Computed values

Task: estimate the ωB97M-V/SMD//B3LYP-D4 with no outer waters result for the water-solvated [Hf(C2F3O2)(OH)3(H2O)2] complex (distorted octahedral, singlet, ligand bound by 1 carboxyl O; ligand, in any protonation state: trifluoroacetate).
Answer: Hf–O(carboxyl) Wiberg bond index 0.39, smallest WBI between Hf and coordinated OH⁻ 0.85, maximum Hf–OH Wiberg bond index 0.87, lowest Wiberg index between hafnium and an aqua ligand 0.29 and largest Wiberg index between hafnium and any aqua ligand 0.34